r2SCAN run on orthorhombic CeNiSi₂ (Cmcm) finished: density of states at the Fermi energy = 0.94 per eV per atom
r2SCAN run on cubic LaIr₄In (F4̄3m) finished: density of states at the Fermi energy = 1.14 per eV per atom